PbBrCl [R-3m, no. 166] by r²SCAN -> E_form -1.2 eV per atom